Calculated properties

| Crystal | System | Method | Remark | Effective coordination number (ECoN) of Zr | Maximum deviation of zirconium from its ideal crystallographic position [Å] | Average Nb–ligand bond length [Å] | Shortest nearest-neighbour bond length at Nb sites [Å] | Effective coordination number (ECoN) of Nb | Maximum deviation of niobium from its ideal crystallographic position [Å] |
|---|---|---|---|---|---|---|---|---|---|
| In/Nb-substituted BaZrO3 in the perovskite structure (1 Zr-site In and 1 Zr-site Nb per 8 f.u.) | lowest-energy configuration found, relaxed to zero stress, space group P-1 | r2SCAN+rVV10 | not checked against measurements; its symmetry isn't settled | 6 | 0.00 | 2.001 | 1.960 | 6 | 0.00 |